Simulation summary

Task: estimate the transition-state theory on HSE06-D3(BJ)//r2SCAN+rVV10 result for the reaction O-H* + SiH3(NSi2H6) → O-SiH3* + disilazane on methylated amorphous SiO2 with 2.8 Si-CH3/nm² and 1.4 OH/nm² (model of SiOCH) (10 Pa gas pressure, 1.45 nm² cell) (remark: r2SCAN+rVV10 missed its lab check on sticking probabilities; one patch of a glass that a learned potential made; the slab may have a lower form).
Answer: log10(net TOF / s⁻¹) at 150 °C, without competing reactions -5.2, log10(net TOF / s⁻¹) at 250 °C, without competing reactions -4.4, log10(net TOF / s⁻¹) at 350 °C, without competing reactions -3.9 and log10(net TOF / s⁻¹) at 450 °C, without competing reactions -3.5